Computed values

With HSE06, we obtain for A15 PtMo$_3$ a density of states within about 0.4 eV of the Fermi energy of 0.798 states/eV per atom. Calculations on a zinc atom occupying a copper lattice site in CuPt$_6$Hf in P4/mmm (1 in 4) with r²SCAN+rVV10 yield a density of states within about 0.4 eV of the Fermi energy of 0.704 states/eV per atom. With r²SCAN+rVV10, we obtain for the neutral magnesium vacancy (next to 6 Mg and 6 Sc) in Sc$_4$Mg$_5$ in I4/mmm (27-atom cell) (remark: doubtful: the average over energy may be far from the value at the Fermi level itself, and can even change the other way) a density of states within about 0.4 eV of the Fermi energy of 0.943 states/eV per atom. With MS1, we obtain for B11 AuTi a density of states within about 0.4 eV of the Fermi energy of 0.540 states/eV per atom. Calculations on GaAl$_3$Se$_3$S$_2$ in Cm with r²SCAN yield a density of states within about 0.4 eV of the Fermi energy of 0.179 states/eV per atom. With HSE06, we obtain for a neutral N vacancy in Zr3InCN in P-3m1 (36-atom cell) a density of states within about 0.4 eV of the Fermi energy of 0.301 states/eV per atom. Calculations on TaCaN$_2$ in R$\bar{3}$m with LDA yield a density of states within about 0.4 eV of the Fermi energy of 0.327 states/eV per atom. With HSE06, we obtain for InMgCa in Pnma a density of states within about 0.4 eV of the Fermi energy of 0.501 states/eV per atom. With HSE06, we obtain for CuBaSi in P$\bar{6}$m2 a density of states within about 0.4 eV of the Fermi energy of 0.581 states/eV per atom. Calculations on Cd$_2$Zn$_2$Pd$_4$Pt$_3$NiSc$_4$ in Fmm2 with r²SCAN yield a density of states within about 0.4 eV of the Fermi energy of 0.449 states/eV per atom and an excess enthalpy over a mechanical mixture of P$\bar{4}$m2 Sc$_2$Pt$_2$Pd$_2$ZnCd and P$\bar{4}$m2 Sc$_2$Ni$_2$Pd$_2$ZnCd of 3.702 meV per atom. With PBEsol, we obtain for a neutral H interstitial in Ta4FeCo in I422 (24-atom cell) a density of states within about 0.4 eV of the Fermi energy of 0.983 states/eV per atom. Calculations on an iridium atom occupying a cobalt lattice site in AlCoLa in Pbcm (1 in 8) with PBEsol yield a density of states within about 0.4 eV of the Fermi energy of 0.755 states/eV per atom. With HSE06, we obtain for W substituting for Ti in TiTa5 in P21/m (1 in 4) a density of states within about 0.4 eV of the Fermi energy of 1.056 states/eV per atom. With rVV10, we obtain for the neutral cerium vacancy in OsCeSi$_3$ in I4mm (25-atom cell) a density of states within about 0.4 eV of the Fermi energy of 1.291 states/eV per atom. With r²SCAN+D3(BJ)+SOC, we obtain for Mo$_2$W$_3$Nb in P4/mmm a density of states within about 0.4 eV of the Fermi energy of 0.444 states/eV per atom. With OFR2, we obtain for GaCoIrHf in F$\bar{4}$3m a density of states within about 0.4 eV of the Fermi energy of 0.290 states/eV per atom, a spin polarization near the Fermi level of 82.09 % and a largest local spin magnetic moment μ$_{spin}$ of 1.059 μB. With LDA, we obtain for a palladium atom occupying a germanium lattice site in Hf$_2$Ge in I4/mcm (25% Pd) a density of states within about 0.4 eV of the Fermi energy of 0.689 states/eV per atom. Calculations on Ir$_7$CdV$_8$ in Fmmm (close pair) with TM yield a density of states within about 0.4 eV of the Fermi energy of 0.896 states/eV per atom. With PBEsol, we obtain for In$_3$Ni$_2$Sb in Fmm2 a density of states within about 0.4 eV of the Fermi energy of 0.477 states/eV per atom. Calculations on Cu substituting for Ir in Hf2MnIr in Fm-3m (1 in 8) with LDA yield a density of states within about 0.4 eV of the Fermi energy of 0.438 states/eV per atom. Calculations on Pb substituting for Ag in AgCuSn in F-43m (1 in 8) with HSE06 yield a density of states within about 0.4 eV of the Fermi energy of 0.318 states/eV per atom. With r²SCAN, we obtain for BiNiHf in Pmma (remark: doubtful: the average over energy may be far from the value at the Fermi level itself, and can even change the other way) a density of states within about 0.4 eV of the Fermi energy of 0.549 states/eV per atom. Calculations on LaB$_2$C in R$\bar{3}$m with r²SCAN+SOC yield a density of states within about 0.4 eV of the Fermi energy of 0.277 states/eV per atom. With HSE06, we obtain for a neutral Sr-on-Mg antisite in Sr3MgAl8 in R3m (48-atom cell) a density of states within about 0.4 eV of the Fermi energy of 0.459 states/eV per atom. With r²SCAN, we obtain for Pt4CoNi3Ga4 in P-1 a density of states within about 0.4 eV of the Fermi energy of 0.425 states/eV per atom, a spin polarization near the Fermi level of -16.77 %, a largest local spin magnetic moment μ$_{spin}$ of 1.827 μB and an excess enthalpy over a mechanical mixture of C2/m PtNiGa and C2/m PtCoGa of -3.240 meV per atom. With optB88-vdW, we obtain for a zirconium atom occupying a tantalum lattice site in L12 Rh$_3$Ta (1 in 8) a density of states within about 0.4 eV of the Fermi energy of 0.662 states/eV per atom. With r²SCAN, we obtain for Ti9ScAl26 in I4/mmm a density of states within about 0.4 eV of the Fermi energy of 0.473 states/eV per atom. Calculations on a selenium atom occupying a sulfur lattice site (site 2 of 3) in Cu$_3$SbS$_4$ in Pmn2$_1$ (1 in 16) with r²SCAN yield a density of states within about 0.4 eV of the Fermi energy of 0.222 states/eV per atom. With rSCAN, we obtain for a molybdenum atom occupying a tungsten lattice site (site 2 of 3) in W$_3$NbTa$_2$C$_6$ in Cm (1 in 6) a density of states within about 0.4 eV of the Fermi energy of 0.498 states/eV per atom. With HSE06, we obtain for a boron atom occupying a carbon lattice site in Zr$_3$MgC$_2$ in P6$_3$/mmc (1 in 12) a density of states within about 0.4 eV of the Fermi energy of 0.426 states/eV per atom. Calculations on the neutral calcium vacancy in Au$_3$Mg$_2$Ca$_3$ in P$\bar{3}$1m (48-atom cell) with PBEsol yield a density of states within about 0.4 eV of the Fermi energy of 0.522 states/eV per atom. With r²SCAN, we obtain for a neutral Ba vacancy (4-fold site) in Ba3Ga2 in P4/mbm (30-atom cell) a density of states within about 0.4 eV of the Fermi energy of 1.111 states/eV per atom.